Calculated properties

reaction NiCp2(g) + 25/2 O2(g) → Ni(s) + 10 CO2(g) + 5 H2O(g); CCSD(T) with measured sublimation enthalpies; reaction enthalpy at 298 K -55.95 eV
the reaction W(CH3)6(g) + 3 N2H4(g) → W(s) + 6 HCN(g) + 12 H2(g); ωB97M(2) with measured sublimation enthalpies (remark: the same calculation in ωB97M-V missed its lab check); reaction enthalpy at 298 K 3.23 eV
the reaction ScCp2Cl(g) + 5/2 Si2Cl6(g) → ScSi(s) + 4 SiCl4(g) + 5 C2H2(g); ωB97M(2) with measured sublimation enthalpies and rev-vdW-DF2's formation energy of the solid (remark: the same calculation in ωB97M-V missed its lab check); reaction enthalpy at 298 K 10.80 eV
the reaction MoO2(acac)2(g) + 3/4 Al(CH3)3(g) → Mo(s) + 3/4 Al(acac)(CH3)2(g) + 1/2 CH2CCHCCH(g) + 9/2 HCHO(g), acac: acetylacetonate; ωB97M(2) with measured sublimation enthalpies (remark: the same calculation in ωB97M-V missed its lab check); reaction enthalpy at 298 K 5.85 eV
reaction Ti(N(CH3)2)3Cp(g) + 4 SiH3Cl(g) → TiSi2(s) + CpH(g) + 3 CH3NCH2(g) + 2 SiCl2(g) + 7 H2(g); ωB97M(2) with measured sublimation enthalpies and rev-vdW-DF2's formation energy of the solid (remark: the same calculation in ωB97M-V missed its lab check); reaction enthalpy at 298 K 6.27 eV
the reaction Co(acac)2(g) + 16/3 O3(g) → Co(s) + 10 CO2(g) + 7 H2(g), acac: acetylacetonate; ωB97M-V with measured sublimation enthalpies (remark: this method missed its lab check); reaction enthalpy at 298 K -41.97 eV
overall reaction 5 TiI4(g) + 30 SiH2Cl2(g) → Ti5Si3(s) + 20 SiCl3I(g) + 16 H2(g) + 7 SiH4(g); ωB97M(2) with measured sublimation enthalpies and rev-vdW-DF2's formation energy of the solid (remark: the same calculation in ωB97M-V missed its lab check); reaction enthalpy at 298 K 1.79 eV
MoI4(g) + 4 SiH3Cl(g) → MoSi2(s) + 2 SiCl2(g) + 6 H2(g) + 2 I2(g); ωB97M(2) with measured sublimation enthalpies and rev-vdW-DF2's formation energy of the solid (remark: the same calculation in ωB97M-V missed its lab check); reaction enthalpy at 298 K 1.87 eV
reaction Cu(dmap)2(g) + [AlCl3]2(g) + 3 H2(g) → CuAl2(s) + Hdmap(g) + CH3N(CH3)CH2C(CH3)O(g) + 6 HCl(g), Hdmap: 1-dimethylamino-2-propanol, dmap: 1-dimethylamino-2-propoxide; ωB97M-V with measured sublimation enthalpies and rev-vdW-DF2's formation energy of the solid (remark: this method missed its lab check); reaction enthalpy at 298 K 6.70 eV
reaction Rh(hfac)(CO)2(g) + 5/3 O3(g) → Rh(s) + 5/2 CF2O(g) + 2 CO2(g) + 5/2 CO(g) + HF(g), hfac: hexafluoroacetylacetonate; CCSD(T) with measured sublimation enthalpies; reaction enthalpy at 298 K -12.74 eV
the reaction 2 NiCp2(g) + 3 Al(CH3)3(g) → Ni2Al3(s) + 69/14 CpH(g) + 61/14 CH4(g); ωB97M(2) with measured sublimation enthalpies and rev-vdW-DF2's formation energy of the solid (remark: the same calculation in ωB97M-V missed its lab check); reaction enthalpy at 298 K -2.82 eV